Task: estimate the r2SCAN+SOC result for neutral antisite Sb on the Ga sublattice (Sb$_\text{Ga}$) (next to 1 P and 3 Sb) in Ga$_3$Al$_2$P$_2$Sb$_3$ (No. 160) (30-atom cell, from the pure elements) (remark: doubtful: it includes the strain energy of another functional's geometry).
Answer: formation enthalpy 2.5 eV

As measured, BaTiO3 (phase not stated) has an electron affinity of 3.82 eV (conduction band minimum relative to vacuum).
Task: estimate the HISS result for the (100) surface of barium titanium oxide (BaTiO$_3$) (No. 12) (12.9 Å film).
Answer: electron affinity (EA) 0.9 eV

Task: estimate the WC result for a (001) film of MgZrSb (about 7 Å thick (on the ordered crystal's own axes), with Zn for the outermost Mg).
Answer: electron work function 4.4 eV

Q: What does PET-OMAD-S (machine-learned potential) give for neutral interstitial H (H$_\text{i}$) in MgCd$_2$Se$_2$Te (No. 156) (24-atom cell, from the pure elements)?
A: The formation enthalpy is 1.2 eV.

Task: estimate the BLYP result for substitutional Ag on the Ru site (Ag$_\text{Ru}$) in intermetallic RuPt (No. 166) (1 in 16).
Answer: electronic DOS in a window of about ±0.4 eV centered on the Fermi energy 1.257 states/eV per atom

Task: estimate the HSEsol result for intermetallic Co$_5$Pt$_2$ (No. 12).
Answer: calculated VBM–CBM gap 0.0 eV

Task: estimate the r2SCAN result for a neutral As vacancy (site 2 of 2) in Rb2Cd5As4 (Cmcm) (44-atom cell, from the pure elements).
Answer: formation enthalpy 2.4 eV

Q: What does vdW-DF2 give for intermetallic CoNi$_2$Zn (No. 166)?
A: The electronic DOS in a window of about ±0.2 eV centered on the Fermi energy is 1.035 states/eV per atom, the ⟨v$_F$⟩ is 2.970 10⁵ m/s, the spin polarization near the Fermi level is -52.00 % and the largest on-site spin moment is 1.505 μ_B.

Q: What does vdW-DF2 give for intermetallic SrLa$_7$ (100) (No. 71) (9.2 Å film)?
A: The electron work function is 1.9 eV.

Task: estimate the LDA result for manganese thiogallate (MnGa$_2$S$_4$) (No. 160).
Answer: electronic DOS in a window of about ±0.2 eV centered on the Fermi energy 0.326 states/eV per atom, spin polarization near the Fermi level -4.98 % and largest on-site spin moment 3.946 μ_B

Task: estimate the GW (G0W0 from r2SCAN) result for Cd$_2$Zn$_4$STe$_5$ (No. 1).
Answer: calculated largest gap near E$_F$ 1.927 eV and calculated highest occupied to lowest unoccupied eigenvalue gap 1.927 eV

Q: What does HSE06 give for the (100) surface of yttrium iridium silicide (Y$_2$IrSi$_2$) (No. 127) (6.4 Å film)?
A: The calculated VBM–CBM gap is 0.0 eV.

Task: estimate the PBEsol result for neutral antisite Se on the S sublattice (Se$_\text{S}$) (site 2 of 2) in Pb$_7$S$_3$Se$_4$ (No. 12) (28-atom cell, from the pure elements) (remark: doubtful: it relaxed to a cell whose proportions differ from the given one's by over 8%).
Answer: formation enthalpy 0.0 eV

Measurements on bulk Ti2InN (Cr2AlC type, P63/mmc) find a band gap of 0 eV (a metal, no gap).
Task: estimate the HSE06 result for Ti$_2$InN MAX phase (10-10) (10.6 Å film).
Answer: calculated VBM–CBM gap 0.0 eV

Task: estimate the PBEsol result for lithium tantalum bismuth oxide (Li$_{12}$Ta$_3$BiO$_{16}$) (No. 160).
Answer: mean atomic volume 9 A^3/atom

Task: estimate the HSE06 result for neutral interstitial H (H$_\text{i}$) in scandium tin antimonide (Sc$_5$Sn$_2$Sb) (No. 140) (32-atom cell).
Answer: electronic DOS in a window of about ±0.4 eV centered on the Fermi energy 0.812 states/eV per atom

Q: What does HSE06 give for CdZn2S2Te (P3m1)?
A: The E$_f$ is -0.7 eV per atom.

Q: What does SG4 give for intermetallic Zr$_4$TiZn (110) (No. 123) (4.4 Å film)?
A: The electron work function is 3.8 eV.

Task: estimate the HISS result for the (11-20) surface of Sr2CuGa (R3m) (8.7 Å film) (remark: doubtful: it includes the strain energy of another functional's geometry).
Answer: surface energy per unit area 0.6 J/m²

Task: estimate the TPSS result for cadmium hafnate (CdHfO$_3$) (No. 62) (remark: doubtful: it includes the strain energy of another functional's geometry).
Answer: E$_f$ -2.6 eV per atom

Task: estimate the PBEsol result for a neutral Ga-on-As antisite (site 1 of 6) in In6GaPAs6 (R3m) (42-atom cell) (remark: doubtful).
Answer: net spin magnetic moment per cell 0.233 μ_B and largest on-site spin moment 0.039 μ_B

Task: estimate the vdW-DF3-opt2 result for NaSnF$_2$Cl (110) (No. 11) (10.0 Å film).
Answer: electron affinity (EA) 2.5 eV

Task: estimate the HSE06 result for Hg substituting for In (site 3 of 4) in In4Ga2AlP7 (R3m) (1 in 12).
Answer: calculated highest occupied to lowest unoccupied eigenvalue gap 0.000 eV

Q: What does LDA give for intermetallic Nb$_2$WMo (110) (No. 225) (9.0 Å film) (remark: doubtful: it includes the strain energy of another functional's geometry)?
A: The surface energy per unit area is 3.1 J/m².

Q: What does HSE06 give for intermetallic V$_5$Pd$_7$ (100) (No. 12) (4.1 Å film) (remark: doubtful: it includes the strain energy of another functional's geometry)?
A: The surface energy per unit area is 1.2 J/m².

Task: estimate the HSE06 result for intermetallic VMoIr$_{10}$ (No. 44).
Answer: calculated VBM–CBM gap 0.0 eV

Q: What does PET-OMAD-S (machine-learned potential) give for intermetallic Ti$_2$PtAl$_3$ (010) (No. 65) (12.0 Å film)?
A: The surface energy per unit area is 1.9 J/m².

Q: What does TM give for a sheet of TaGaOCl4 (C2) (3 layers)?
A: The calculated VBM–CBM gap is 1.8 eV.

Q: What does r2SCAN+D3(BJ) give for substitutional Ta on the Nb site (Ta$_\text{Nb}$) (6-fold site) in Nb$_2$W$_2$S$_7$Te (No. 8) (1 in 8)?
A: The cell length a is 25.98 Å, the cell length b is 3.242 Å, the unit-cell edge length c is 5.723 Å, the mean distance between the dopant and its 6 nearest neighbours is 2.450 Å and the change in cell volume per atom is 0.103 %.

Task: estimate the HSE03 result for intermetallic Pd$_4$Au$_5$ (100) (No. 139) (12.8 Å film).
Answer: electron work function 5.0 eV

Task: estimate the PET-OMat-S (machine-learned potential) result for a neutral Sc vacancy (6-fold site) in Sc3Ni4Ge4 (Immm) (33-atom cell, from the pure elements).
Answer: formation enthalpy 3.0 eV

Q: What does LDA give for a neutral Ge vacancy in Ge3Si (R-3) (64-atom cell)?
A: The electronic DOS in a window of about ±0.4 eV centered on the Fermi energy is 0.180 states/eV per atom.